Crystal	Space group	Method	Result	lab value
vanadium dioxide(M1)	-	r2SCAN	density 4.72 g/cm³; energy above competing phases 15 meV/atom; cohesive energy 6.07 eV/atom; states at Fermi level 0.42 per eV per atom	density = 4.65 g/cm³, cohesive energy = 5.9241 eV per atom (monoclinic, 0 K)
Ho2GeBr2	R-3m	HSE06+D3	density 6.89 g/cm³; energy above competing phases -36 meV/atom	-